Crystal & Space group & Case & Functional & Result \\
\hline
TaTi2SiC4 & P3m1 & ε_[0001] = -1.6%, uniaxial & r2SCAN & lowest optical phonon frequency at Γ (imaginary shown as negative) 84.37 1/cm \\
Li2MgGa & Fm-3m & - & HSE06 & lowest optical phonon frequency at Γ (imaginary shown as negative) 150.5 1/cm \\
CdCN2 & R-3m & sheared by +1.5% between the [0001] and [11-20] axes & HSE06 & lowest optical phonon frequency at Γ (imaginary shown as negative) 180.4 1/cm \\
Sr2CaPbS4 & P2/m & - & r2SCAN & lowest optical phonon frequency at Γ (imaginary shown as negative) 55.26 1/cm; mean electronic dielectric constant ε_∞ 5.403; static refractive index n(0) averaged over directions 2.324 \\
Zn2STe & P3m1 & (11-20) in-plane biaxial strain of +2.4%, no out-of-plane cell relaxation & HSE06 & lowest optical phonon frequency at Γ (imaginary shown as negative) 30.51 1/cm \\
CuSnAsSe & R3m & cell parameters taken from CuGeAsSe & PBEsol & lowest optical phonon frequency at Γ (imaginary shown as negative) 20.20 1/cm \\
CuNb3O8 & C2/c & - & HSE06 & lowest optical phonon frequency at Γ (imaginary shown as negative) 54.98 1/cm \\
Sr3MgAg2 & P4/mmm & - & PET-MAD-S 1.6 (machine-learned potential) & lowest optical phonon frequency at Γ (imaginary shown as negative) 48.97 1/cm \\
RuRhPt2 & P4/mmm & - & BEEF-vdW & lowest optical phonon frequency at Γ (imaginary shown as negative) 121.0 1/cm \\
Fe2Ni2Ga & R-3m & cell parameters taken from Fe2Ni2Al & PBEsol & lowest optical phonon frequency at Γ (imaginary shown as negative) 174.6 1/cm \\
HfO2 & P42/nmc & sheared by +3.6% between the [001] and [110] axes & PET-MAD-S 1.6 (machine-learned potential) & lowest optical phonon frequency at Γ (imaginary shown as negative) 64.64 1/cm \\
AcCuOTe & P4/nmm & - & HISS & lowest optical phonon frequency at Γ (imaginary shown as negative) 39.62 1/cm \\
Ag2ZnO4 & I41/a & - & PBEsol & lowest optical phonon frequency at Γ (imaginary shown as negative) -39.15 1/cm \\
RbAgBr2 & R-3m & cell parameters taken from RbKBr2 & r2SCAN & lowest optical phonon frequency at Γ (imaginary shown as negative) -39.39 1/cm; mean electronic dielectric constant ε_∞ 3.028; static refractive index n(0) averaged over directions 1.740 \\
ScInS2 & R-3m & - & PET-MAD-S 1.6+D3(BJ) (machine-learned potential) & lowest optical phonon frequency at Γ (imaginary shown as negative) 33.86 1/cm \\
scheelite ZrGeO4 & - & +0.75% biaxial strain parallel to (001) & r2SCAN & lowest optical phonon frequency at Γ (imaginary shown as negative) 169.9 1/cm \\